r2SCAN+SOC run on B4GeO7 [No. 31], conduction electrons finished: 600 K Seebeck coefficient when doped to 1e+18 carriers per cubic centimeter = -570 uV/K, 600 K Seebeck coefficient when doped to 1e+19 carriers per cubic centimeter = -372 uV/K, 600 K Seebeck coefficient when doped to 1e+20 carriers per cubic centimeter = -185 uV/K, 600 K Seebeck coefficient when doped to 1e+21 carriers per cubic centimeter = -51 uV/K
r2SCAN+U run on MnSnSb2O8 [Cmmm], at 600 K finished: Λ_median of heat-carrying phonons = 30 nm, median velocity of the phonons responsible for heat conduction = 3.7 km/s, median relaxation time of heat-carrying phonons = 8.1 ps